Computed values

WMo (Cmme), (010) surface, 6.7 Å film | EAM (force field) | surface energy: 2.36 J/m2